{"formula": "rock-salt magnesium monoxide", "case": "N–N complex (N_O–N_O), charge -1, spin 1/2, about D2h symmetry, nucleus: Mg with 2 N at 2.09 to 2.10 Å and 4 O at 2.11 to 2.16 Å, 2.09 Å from the atom with the most spin, mean of 2 alike", "xc": "HSE06", "remark": "the isotropic part lacks core polarization", "isotropic ²⁵Mg hyperfine coupling a [MHz]": 10.4, "axial ²⁵Mg hyperfine coupling b (A∥ = a + 2b) [MHz]": -0.82}
{"formula": "theta-Al2O3", "sg": "C2/m", "case": "Mg on Al's site next to Si on Al's site, charge -1, spin 1/2, on the Al site with 4 O at a mean 1.77 Å and the Al site with 6 O at a mean 1.93 Å, about C1 symmetry, nucleus: Mg with 6 O at 2.00 to 2.13 Å, part of the defect, 3.36 Å from the atom with the most spin", "xc": "r2SCAN on HSE06 geometries", "remark": "this charge is never the stable one; the isotropic part lacks core polarization", "isotropic ²⁵Mg hyperfine coupling a [MHz]": -0.11, "axial ²⁵Mg hyperfine coupling b (A∥ = a + 2b) [MHz]": -0.05}
{"formula": "w-aluminium nitride", "case": "Mg–Mg complex (Mg_Al–Mg_Al), charge +1, spin 3/2, about C1 symmetry, nucleus: Mg with 4 N at 1.97 to 2.13 Å, part of the defect, 2.05 Å from the atom with the most spin", "xc": "DD-PBE0 on HSE06 geometries", "remark": "the isotropic part lacks core polarization", "isotropic ²⁵Mg hyperfine coupling a [MHz]": 5.04, "axial ²⁵Mg hyperfine coupling b (A∥ = a + 2b) [MHz]": -0.72}